Calculated properties

* ordered Ge1.5Si1.5N4 (P-6, no. 174), oxygen on the nitrogen site (O_N) (next to 3 Ge), 1 in 16: GGA-PBE substitution energy -0.29 eV
* TiNbAl6 (C2/m, no. 12), indium on the aluminum site (In_Al) (next to 8 Al, 1 Nb and 3 Ti), 1 in 18: r2SCAN+D3(BJ) substitution energy 0.75 eV